DFT results

Li2PdCl6 (P-31m) was studied in r2SCAN+rVV10, where its ρ_calc equals 3.13 g cm⁻³ and its cohesive energy Ec equals 2.93 eV/atom. Within DFT-r2SCAN, BeIr2KB (#107) is found to have a ρ_calc of 7.89 g cm⁻³, an energy relative to competing phases of 127 meV atom⁻¹, a cohesive energy Ec of 5.29 eV/atom and a density of states at the Fermi energy of 0.22 per eV per atom. Within DFT-r2SCAN, LiY2Rh3 (R-3m) is found to have a ρ_calc of 7.89 g cm⁻³, an energy relative to competing phases of 68 meV atom⁻¹, a cohesive energy Ec of 4.97 eV/atom and a density of states at the Fermi energy of 0.62 per eV per atom. Within r2SCAN+rVV10, KZnSb (P63/mmc) is found to have a ρ_calc of 4.12 g cm⁻³, an energy relative to competing phases of -99 meV atom⁻¹ and a cohesive energy Ec of 2.30 eV/atom. Within DFT-PBE, half-Heusler FeTiSb is found to have a ρ_calc of 7.06 g cm⁻³, an energy relative to competing phases of -16 meV atom⁻¹, a cohesive energy Ec of 4.66 eV/atom and a density of states at the Fermi energy of 0.83 per eV per atom. Within r2SCAN+rVV10, half-Heusler PbPdZr is found to have a ρ_calc of 10.19 g cm⁻³, an energy relative to competing phases of -89 meV atom⁻¹ and a cohesive energy Ec of 5.14 eV/atom. BaLiSb (#194) was studied in r2SCAN+rVV10, where its ρ_calc equals 4.66 g cm⁻³, its energy relative to competing phases equals -69 meV atom⁻¹ and its cohesive energy Ec equals 3.36 eV/atom. Mg13Tm4Nd3 (#25) was studied in DFT-r2SCAN, where its ρ_calc equals 4.55 g cm⁻³, its energy relative to competing phases equals 39 meV atom⁻¹ and its density of states at the Fermi energy equals 0.67 per eV per atom.